Na2KPO4 (I-42m, tetragonal) by DD-RSH-CAM → calculated band gap Eg 9.12 eV
Ga4Ge2TeSe (I-4, tetragonal) by DFT-PBEsol → E_form -0.21 eV atom⁻¹
Al3Ga2P2Sb3 (R3m, rhombohedral) by PET-MAD-S 1.6 (machine-learned potential) → modulus of rigidity (Hill average) 33.89 GPa, modulus of elasticity (Hill average) 85.69 GPa, elastic tensor component C11 108.9 GPa, elastic tensor component C12 37.33 GPa, elastic tensor component C13 31.63 GPa, elastic tensor component C33 127.2 GPa
TaSbO5 (P4/nmm, tetragonal) by DFT-r2SCAN → E_form -2.13 eV atom⁻¹
TlK2Cl3 (Immm, orthorhombic), +1.5% equibiaxial strain in (100) by DFT-r2SCAN → elastic strain energy 1.458 meV/atom, mean in-plane stress (negative in compression) 0.480 GPa
CsNbS3 (Amm2) by DFT-PBEsol → vt (polycrystal) 1.502 km/s, elastic Debye temperature θD 164.9 K
SnAg2STe2 (P3m1, trigonal) by rev-vdW-DF2 → calculated band gap Eg 0.00 eV
InCd2N (P63/mmc, hexagonal) by WC → electronic density of states near the Fermi level (within about 0.2 eV) 0.465 states/eV per atom